monoclinic SnPt2STe4Se in No. 8 was studied in PBEsol (remark: doubtful), where its c lattice constant equals 5.384 angstrom.
Pt substituting for Be in BeO in P42/mnm (12.5% Pt) was studied in PBEsol, where its c lattice constant equals 2.726 angstrom, its average distance from the impurity site to the 4 nearest atoms equals 2.051 angstrom and its change in cell volume per atom equals 13.78 %.